With HSE06 ΔSCF on r²SCAN geometries, we obtain for an O atom (neighbours Ga at 1.80 Å (which has 3 O), Ga at 1.86 Å (4 O), Zn at 2.01 Å (4 O); 2.18 Å from the defect) at an O vacancy (charge +2; the missing O was bonded to 1 In, 1 Ga and 1 Zn; nearest metals Zn at 1.9 Å, In at 2.2 Å, Ga at 2.5 Å, Ga at 3.2 Å and Ga at 3.3 Å) in amorphous InGaZnO4 of low density (4.75 g/cm³) (remark: not checked against measurements; a learned potential made the glass; without the cell's charged background, about 0.2 eV higher per unit of positive charge) a core-level O 1s binding-energy shift (relative to its element's mean in the defect-free film) of 1.08 eV.